cation-terminated In₀.₅Ga₀.₅As(001) capped with Al₂O₃, Ga dangling bond (backed by two As and one O) with added Cl (charge 0; 0.1 Å into the In0.5Ga0.5As from the interface; nearest its centre are Cl at 1.1 Å, Ga at 1.1 Å and O at 2.6 Å) in a stack / PBEsol on HSE06 geometries (remark: atoms' shifts narrowly missed their lab check; one small model of the interface; the alloy is an ordered stand-in) / defect-induced Ga 2p BE shift in the initial-state approximation (one atom, 1.1 Å from the defect center): 0.39 eV / defect-induced O 1s BE shift in the initial-state approximation (one atom, 2.6 Å from the defect center): 0.14 eV / defect-induced As 3d BE shift in the initial-state approximation (one atom, 2.8 Å from the defect center): 0.05 eV / defect-induced As 3d BE shift in the initial-state approximation (one atom, 3.0 Å from the defect center): 0.10 eV / defect-induced O 1s BE shift in the initial-state approximation (one atom, 3.2 Å from the defect center): -0.10 eV / defect-induced Al 2p BE shift in the initial-state approximation (one atom, 3.4 Å from the defect center): 0.04 eV
amorphous Al₂O₃ on an amorphous InGaZnO₄ substrate, O vacancy with added 2 H (charge +4; 1.9 Å into the amorphous InGaZnO4 from the interface; nearest its centre are Ga at 1.2 Å, O at 1.3 Å and H at 1.5 Å) in a stack / PBEsol on HSE06 geometries (remark: atoms' shifts narrowly missed their lab check; one small model of the interface; includes a wider rearrangement of the stack; atoms move off their sites; the passivant doesn't stay bonded at the defect) / defect-induced Ga 2p BE shift in the initial-state approximation (one atom, 3.7 Å from the defect center): 0.43 eV / change in O 1s binding energy on introducing the defect (initial-state model, single atom, lower in value of 2 kinds of site 3.9 Å from the defect centre): 0.04 eV / defect-induced ΔE_B(O 1s) (initial state, one atom 3.9 Å from the defect center, higher of 2 distinct values there): 0.76 eV / defect-induced O 1s BE shift in the initial-state approximation (one atom, 4.0 Å from the defect center): 1.07 eV / defect-induced O 1s BE shift in the initial-state approximation (one atom, 4.1 Å from the defect center): 0.93 eV / defect-induced O 1s BE shift in the initial-state approximation (one atom, 4.3 Å from the defect center): 0.72 eV
Si₃N₄ on polar GaN surfaces, N vacancy (charge -1; 6.0 Å into the GaN from the interface at the N face (000-1) of GaN; nearest its centre are Ga at 1.8 Å, Ga at 1.8 Å and Ga at 1.8 Å) in a stack / PBEsol on HSE06 geometries (remark: atoms' shifts narrowly missed their lab check; one small model of the interface) / change in Ga 2p binding energy on introducing the defect (initial-state model, single atom, lower in value of 2 kinds of site 1.8 Å from the defect centre): -0.40 eV / mean defect-induced chemical shift of the gallium 2p binding energy (initial state, 2 atoms, higher-valued of 2 environments at 1.8 Å from the defect centre): -0.30 eV / defect-induced Ga 2p BE shift in the initial-state approximation (one atom, 1.9 Å from the defect center): -0.35 eV / mean defect-induced chemical shift of the nitrogen 1s binding energy (initial state, 2 atoms, lower-valued of 2 environments at 3.0 Å from the defect centre): -0.26 eV / defect-induced ΔE_B(N 1s) (initial state, one atom 3.0 Å from the defect center, higher of 2 distinct values there): -0.19 eV / average initial-state N 1s BE shift due to the defect for 2 atoms 3.1 Å from its center: -0.30 eV